Calculated properties

Compound, Symmetry, System, Functional, Remark, Result
AuCuIn, "Cmcm, orthorhombic", -1% isotropic strain within the (001) plane, PBE, -, lattice parameter a 3.228 Å; b lattice parameter 14.22 Å; c lattice constant 4.567 Å; density 11.89 g cm⁻³; mean nearest-neighbour (NN) spacing 2.743 Å; minimum first-shell distance around Cu 2.731 Å
InAsS4, -, "two-dimensional crystal, strained +4% along both in-plane axes", PBE, -, E_strain 26.96 meV per atom; mean normal membrane stress (tension positive) 2.739 N/m
Sn2GeSiO8, Cmmm, -, WC, -, effective mass of electrons 0.23 m_e
HfSnS4, -, sheet, MACE-MPA-0 (machine-learned potential), -, ΔHf -0.94 eV per atom
Ti5C2N3, "I4/mmm, tetragonal", -1% isotropic strain within the (110) plane, PBEsol, -, lattice parameter a 2.988 Å; c lattice constant 20.98 Å; density 5.414 g cm⁻³; mean nearest-neighbour (NN) spacing 2.093 Å; minimum first-shell distance around C 2.088 Å; maximum first-shell C–neighbour separation r_max 2.128 Å
V2Cr3CP3, P63/mcm, -, PBE, -, lattice parameter a 6.775 Å; c lattice constant 5.039 Å
δ-H3AlO3, -, -2% isotropic strain within the (001) plane, PBE, doubtful, mh* (harmonic average over directions) 2.157 m_e
sulvanite-type Cu3TaS4, -, -, r²SCAN+rVV10, -, isotropic Poisson ratio (VRH) 0.244; aggregate compressional wave velocity VP 4.027 km s⁻¹; vt (polycrystal) 2.342 km s⁻¹; θD from elastic constants 284.0 K